* ZrFeTe in No. 216: r²SCAN max. longitudinal piezo coefficient e 0.63 C/m2, maximum longitudinal piezoelectric strain constant 4.9 pC/N, max. shear d coefficient 8.4 pC/N, hydrostatic piezoelectric strain coefficient (magnitude) 0.0 pC/N, largest longitudinal piezoelectric voltage constant 15.9 mV m/N, maximum k_t² 0.6 %